Computed values

formula  system  theory  remark  result
Nb3 cluster on Ag(111)  most favorable adsorption geometry found, cluster unreacted with the surface  PBEsol  the same calculation in r2SCAN+rVV10 missed its lab check; the program warned about an electronic state  per-atom atomization energy of the supported cluster, to free atoms and the bare surface 5.35 eV
Mn4 supported on trimethylsilylated α-cristobalite SiO2(101) with OSiMe3 and OH surface densities of 2.4 and 2.4 nm⁻², respectively  most favorable adsorption geometry found, cluster unreacted with the surface  HSE06+D3(BJ)//r2SCAN+rVV10  the same calculation in r2SCAN+rVV10 missed its lab check; may include a change of the surface itself; an atom lies within the surface; rests on an intact structure that is metastable against reacting with the surface; its magnetic state differs between methods  per-atom atomization energy of the supported cluster, to free atoms and the bare surface 0.89 eV; E_2 + E_2 − EN (adsorbed clusters, N the total number of atoms) 2.00 eV
Co cluster of 4 atoms on β-Si3N4(10-10) carrying 4.5 NH2/nm² and 4.5 NH/nm²  most favorable adsorption geometry found, cluster unreacted with the surface  r2SCAN+rVV10  this method missed its lab check; an atom lies within the surface  per-atom atomization energy of the supported cluster, to free atoms and the bare surface 2.65 eV; E_2 + E_2 − EN (adsorbed clusters, N the total number of atoms) 2.26 eV
Pt3 cluster adsorbed on clean TiC(100)  most favorable adsorption geometry found, cluster unreacted with the surface  PBEsol  the same calculation in r2SCAN+rVV10 missed its lab check; the program warned about an electronic state  per-atom atomization energy of the supported cluster, to free atoms and the bare surface 5.66 eV
adsorbed niobium cluster of 6 atoms on single-layer MoTe2  most favorable adsorption geometry found, cluster unreacted with the surface  rev-vdW-DF2  the same calculation in r2SCAN+rVV10 missed its lab check; the program warned about an electronic state  per-atom atomization energy of the supported cluster, to free atoms and the bare surface 5.03 eV